First-principles data

Calculations on SrIrSn2Ge in I4mm with r²SCAN yield a maximum ρλ over the transport axes of 25.9 ×10⁻¹⁶ Ω m².
With r²SCAN, we obtain for Sc5Ag4Zn in P4/mmm an E_f of -0.29 eV atom⁻¹.
Calculations on Cs3BiCl6 in C2/c with r²SCAN+rVV10 yield a calculated band gap of 4.12 eV.
Calculations on Ca2LaPt2 in P21/m with r²SCAN yield a shortest Ca–Pt bond length of 2.90 angstrom, a NN Pt–Pt separation of 2.92 angstrom and a shortest La–Pt bond length of 2.99 angstrom.
With r²SCAN, we obtain for CaRh2Zn4 in P42/mnm a real permittivity ε′ at 633 nm of -7.2 and a dielectric loss factor ε″ at 633 nm wavelength of 16.
Calculations on TlICl2 in P63/mmc with r²SCAN+rVV10 shifted to the HSE06 gap yield an optical absorption edge at 1 μm⁻¹ (direct transitions only) of 3.37 eV, a calculated offset of the absorption onset above the band gap of 0.38 eV, an optical absorption edge at 10 μm⁻¹ (direct transitions only) of 3.62 eV, an α_dir(589 nm) of 0.00 per μm and a η_max of an ideal 0.5 μm thick solar cell (direct transitions only) of 1.8 %.
Calculations on Ca2CuF6 in P42/mnm with r²SCAN shifted to the HSE06 gap yield an optical absorption edge at 1 μm⁻¹ (direct transitions only) of 4.62 eV, a calculated offset of the absorption onset above the band gap of 0.15 eV, an optical absorption edge at 10 μm⁻¹ (direct transitions only) of 7.63 eV, an α_dir(589 nm) of 0.00 per μm and a η_max of an ideal 0.5 μm thick solar cell (direct transitions only) of 0.0 %.
Calculations on Ba2MgPuS5 in Cmc21 with r²SCAN+rVV10 shifted to the HSE06 gap yield a real part of the refractive index for E ∥ a at 589 nm of 2.68, a refractive index for 589 nm light polarised parallel to the b-axis of 2.47 and a refractive index n_c at 589 nm of 2.41.